First-principles data

Task: estimate the r²SCAN result for the (100) facet of TiWO5 in Pmn2_1 (film 9.5 angstroms in thickness) (remark: doubtful: it includes the strain energy of another functional's geometry).
Answer: surface energy 0.87 J m⁻²

Task: estimate the RPBE result for the (11-20) facet of rhombohedral lanthanum gallate (film 11.2 angstroms in thickness) (remark: doubtful: it includes the strain energy of another functional's geometry).
Answer: surface energy 0.84 J m⁻²

Task: estimate the GGA-PBE result for the (100) surface of TiSe in Pnma (9.6 Å film) (remark: doubtful: it includes the strain energy of another functional's geometry).
Answer: surface energy 1.18 J m⁻²

Q: What does r²SCAN give for the (110) facet of HfSnS4 in Imma (film 5.1 angstroms in thickness)?
A: The surface energy is 0.43 J m⁻².

Task: estimate the GGA-PBE result for the (100) surface of LaNiGa2 in Cmmm (6.4 Å film).
Answer: surface energy 1.13 J m⁻²

Task: estimate the revPBE result for the (110) facet of cubic boron arsenide (film 8.5 angstroms in thickness) (remark: doubtful: it includes the strain energy of another functional's geometry).
Answer: surface energy 1.34 J m⁻²

Task: estimate the MACE-MPA-0 (machine-learned potential) result for the (001) facet of rutile hafnium oxide (film 6.4 angstroms in thickness).
Answer: surface energy 1.52 J m⁻²

Q: What does PET-OMat-S (machine-learned potential) give for the (010) surface of Ti2NbN3 in Immm (8.6 Å film)?
A: The surface energy is 0.99 J m⁻².

Task: estimate the GGA-PBEsol result for the (010) facet of TiMoPt2Ni2 in Cm (film 5.5 angstroms in thickness).
Answer: surface energy 2.52 J m⁻²

Experimentally, SiO2 (phase not stated) has a mean surface energy of 0.287 J/m² (surface free energy in vacuo).
Task: estimate the RPBE+D3 result for the (100) facet of stishovite (silica) in P4_2/mnm (film 4.2 angstroms in thickness) (remark: doubtful: it includes the strain energy of another functional's geometry).
Answer: surface energy 1.22 J m⁻²

In the lab, the (001) surface of MgO (Fm-3m) shows a surface energy of 1.15 J/m² (single crystal, (001) face, 298 K, in air, cleavage).
Task: estimate the PET-OMAD-S (machine-learned potential) result for the (001) facet of rock-salt magnesium oxide (film 4.3 angstroms in thickness).
Answer: surface energy 0.99 J m⁻²

Q: What does GGA-PBE give for the (001) surface of ReSTe in F-43m (5.1 Å film)?
A: The surface energy is 0.50 J m⁻².

Task: estimate the MACE-MPA-0 (machine-learned potential) result for the (100) facet of Sr4As2O in I4/mmm (film 4.9 angstroms in thickness).
Answer: surface energy 0.55 J m⁻²

Task: estimate the DFT-LDA result for the (11-20) surface of HfSe in P-6m2 (7.0 Å film) (remark: doubtful: it includes the strain energy of another functional's geometry).
Answer: surface energy 1.74 J m⁻²

Task: estimate the PET-OMAD-S (machine-learned potential) result for the (110) surface of TiIn in P4/mmm (8.4 Å film).
Answer: surface energy 1.33 J m⁻²

Task: estimate the GGA-PBE result for the (11-20) facet of PtNiCuAl2 in P3m1 (film 6.1 angstroms in thickness) (remark: doubtful: it includes the strain energy of another functional's geometry).
Answer: surface energy 1.41 J m⁻²

Task: estimate the WC result for the (11-20) facet of In3Ga2As5 in Cm (film 6.3 angstroms in thickness) (remark: doubtful: it includes the strain energy of another functional's geometry).
Answer: surface energy 0.60 J m⁻²

Task: estimate the EAM (force field) result for the (101) facet of L10 titanium aluminide (film 13.9 angstroms in thickness).
Answer: surface energy 1.15 J m⁻²

Task: estimate the PET-OMat-S (machine-learned potential) result for the (110) surface of rutile MgF2 in P42/mnm (6.5 Å film).
Answer: surface energy 0.59 J m⁻²

Task: estimate the PET-OMAD-S (machine-learned potential) result for the (100) facet of Ga2AlPAs2 in I-4m2 (film 4.0 angstroms in thickness).
Answer: surface energy 0.64 J m⁻²

Task: estimate the GGA-PBE result for the (110) facet of SiSe2 (silicon diselenide) in I-42d (film 8.0 angstroms in thickness).
Answer: surface energy 0.45 J m⁻²

Task: estimate the vdW-DF-cx result for the (010) surface of Si3CSn2 in Imm2 (17.7 Å film) (remark: doubtful: it includes the strain energy of another functional's geometry).
Answer: surface energy 1.22 J m⁻²

Q: What does PET-MAD-S 1.6 (machine-learned potential) give for the (11-20) facet of Cd2HgS2Te in P3m1 (film 6.4 angstroms in thickness)?
A: The surface energy is 0.30 J m⁻².

Task: estimate the SCAN result for the (10-10) surface of delafossite CuInO2 in R-3m (3.8 Å film) (remark: doubtful: it includes the strain energy of another functional's geometry).
Answer: surface energy 1.48 J m⁻²